DFT results

Within HSE06 on r²SCAN geometries, Si-site N impurity at the Lomer edge dislocation with C core in SiC (space group F-43m) (Burgers vector 1/2⟨110⟩, line along ⟨110⟩, glide plane (001), core structure: 5/7 ring, one defect per 12.3 Å of line) (remark: not checked against measurements; the crystal between the cell's cores is strongly sheared) is found to have a most stable charge state (at the core, Fermi level at mid-gap) of 1 e, a most stable charge state (in the bulk, Fermi level at mid-gap) of 1 e, a transition level above the bulk valence band (+1/0, at the core) of 1.74 eV, a transition level above the bulk valence band (+1/0, in the bulk) of 1.86 eV and a transition level above the bulk valence band (0/-1, in the bulk) of 2.19 eV.
an added Pd atom in a-InGaZnO4 (EF = Eg/2 above the VBM) was studied in r²SCAN+rVV10 on r²SCAN geometries (remark: not checked against measurements; a learned potential made the glass), where its most stable charge state equals 2 e.